Simulation summary

crystal, symmetry, case, functional, remark, result
Pt(111) (clean surface), -, "C atom (in C2H6N; bonded to 3 H and N; one of 2 alike) of the adsorbed product of the step Hf(NMe2)4 → Hf(NMe2)3* + NMe2*, surface concentration Γ = 0.94 nm⁻²", RPBE ΔSCF on r²SCAN+rVV10 geometries, "its lab check passed, but had no case like this; the program warned about the relaxation's electronic state; the product may have lower forms", "C 1s binding energy (referenced to the Fermi level, calibrated to one measured line) 284.85 eV"
amorphous In-Ga oxide (In:Ga = 1:5), -, "Ga atom (bonded to 4 O; 3.37 Å from the defect) at an O vacancy (charge +2; the missing O was bonded to 3 Ga; nearest metals Ga at 2.2 Å, Ga at 2.3 Å, Ga at 2.3 Å, Ga at 3.4 Å and In at 3.4 Å)", HSE06 on r²SCAN geometries, such values missed their lab check; a learned potential made the glass, gallium-71 quadrupolar coupling C_Q -11.8 MHz
a single Au adatom on bare GaAs(110), -, -, transition-state theory on PBEsol with r²SCAN+rVV10's prefactor, "the same calculation in r2SCAN+rVV10 missed its lab check on barriers; only a scale, as the barrier is under 3 kT", "surface-diffusion hop rate per path, lowest-barrier direction, 25 °C 2.5e+11 s⁻¹; surface-diffusion hop rate per path, lowest-barrier direction, 100 °C 3.5e+11 s⁻¹; surface-diffusion hop rate per path, lowest-barrier direction, 250 °C 5e+11 s⁻¹; surface-diffusion hop rate per path, lowest-barrier direction, 400 °C 6.2e+11 s⁻¹"
bulk crystalline NiO, Fm-3m, etch reaction NiO(s) + 2 HCl(g) + 2 PMe3(g) → NiCl2(PMe3)2(g) + H2O(g), ωB97M-V//r²SCAN+rVV10, only r2SCAN+rVV10 has a lab check's verdict; another spin state is close in energy, overall reaction energy per removed atom -1.82 eV